Computed values

nickel disilicide, [112̄]-oriented open step edge on the (111) face, fluorite structure, unreconstructed, terrace ending in a whole Si-Ni-Si layer, one layer high, from the vicinal (132) surface with terraces 7.6 Å wide, third lowest-energy edge termination in PBEsol at midway chemical potentials, whose least coordinated atom is Ni with 4 neighbours, with 1 fewer Si atom per period than the crystal and its terraces would have | LDA on rescaled PBEsol geometries (remark: rough, as it depends on the slab's thickness; such dipoles came out smaller than the few measured ones) | step dipole per period along the edge (positive values lower the work function) -0.080 D